Compound	Case	Theory	Remark	ΔE_B(O 1s, initial state) with respect to the pristine-film O average [eV]	ΔE_B(O 1s, initial state) with respect to the same site in the defect-free cell [eV]
InGaZnO4 (amorphous)	O atom (bonded to 1 In, 1 Ga and 1 Zn; 2.47 Å from the defect) at an O vacancy with one H 2.7 Å away (charge -1; as H on metal; the missing O was bonded to 1 In and 2 Zn; the metals nearest to the vacant site are Zn at 1.2 Å, Zn at 1.8 Å, In at 2.3 Å, Ga at 2.9 Å and Ga at 2.9 Å)	r²SCAN	not checked against measurements; a learned potential made the glass; metals trap two of the electrons, and in HSE06 such forms are almost never as stable as charge +1; without the cell's charged background, about 0.2 eV higher per unit of positive charge; with the core hole its sign may differ	0.15	0.19